rutile MnO2 (+4.5% shear, axes [100] and [001]) was studied in SevenNet-l3i5 (machine-learned potential), where its energy relative to the unstrained cell equals 5.500 meV/atom and its shear stress equals 4.053 GPa. Within PBE, GeSb (space group #221) is found to have a density of states within about 0.2 eV of the Fermi level of 0.537 states/eV per atom and a mean Fermi velocity of 14.02 10⁵ m/s. Within PBE, BiNbSe4 (space group Cmmm) is found to have an energy of formation of -0.35 eV/atom. Within PBE+D3, an atomically thin sheet of Ga2SSe is found to have a mean electron mass of 0.19 m_e. Measurements on Al0.5In0.5N (alloy, wurtzite, P63mc) find an optical gap of 2.56 eV (film, sputtered on sapphire, degenerate n-type 10^20-10^21 cm-3, Burstein-Moss shifted). InAlN2 (space group P3m1) (at 1.5 GPa) was studied in GW (G0W0 from PBE), where its theoretical band gap equals 1.76 eV. Within PBEsol, Mn2STe (space group #8) is found to have a net moment of 0.00 μB/atom. CdMg3S3Te (space group #156) (+2% equibiaxial strain in (0001), other strain components zero) was studied in r²SCAN, where its mean electron mass equals 0.24 m_e. O4TiW (space group #65) was studied in PBE (remark: without LO-TO splitting), where its top optical phonon equals 644 cm-1.